Simulation summary

GGA-PBEsol predicts that CuPt-ordered InAs$_{0.5}$Sb$_{0.5}$ (R3m, rhombohedral) has an atomic volume of 31 A^3/atom. PET-OMAD-S (machine-learned potential) predicts that Co1 Ge2 Ni1 (Pmn2$_{1}$, orthorhombic) ((001) biaxial strain, ε = +1%) has an atomic volume of 13 A^3/atom.